Simulation summary

With r2SCAN+rVV10, we obtain for monoclinic ZrO$_2$, space group P21/c, with Ti substituted on 6.25% of the cation sublattice (ε$_{xx}$ = ε$_{yy}$ = +1% referred to the polar phase's (001) plane, this phase's own lowest-energy orientation, one SQS realization, Zr$_{30}$Ti$_2$O$_{64}$) an effective coordination number of Ti of 5.7, a mean bond length of Ti of 2.018 Å, an effective coordination number of Zr of 6.8, a mean bond length of Zr of 2.148 Å, an effective coordination number of O of 3.4 and a mean bond length of O of 2.140 Å.

With r2SCAN+rVV10, we obtain for Hf$_{0.5}$Zr$_{0.5}$O$_2$ (Pca2₁) doped with Ti at 6.25% of the cation sublattice (ε$_{xx}$ = ε$_{yy}$ = -3% referred to the polar phase's (111) plane, this phase's own lowest-energy orientation, one SQS realization, Hf$_{15}$Zr$_{15}$Ti$_2$O$_{64}$) an effective coordination number of Ti of 6.3, a mean bond length of Ti of 2.011 Å, an effective coordination number of Hf of 6.8, a mean bond length of Hf of 2.109 Å, an effective coordination number of Zr of 6.7 and a mean bond length of Zr of 2.120 Å.

With r2SCAN+rVV10, we obtain for rutile TiO$_2$ with 2 Ti replaced by Al and 1 oxygen vacancy in a supercell of 8 formula units (most stable configuration found, (101)-oriented film, 0% in-plane biaxial strain, Cm symmetry) (remark: not checked against measurements) an effective coordination number of Ti of 5.4, a largest displacement of Ti from its ideal site of 0.44 Å and a largest displacement of O from its ideal site of 0.28 Å.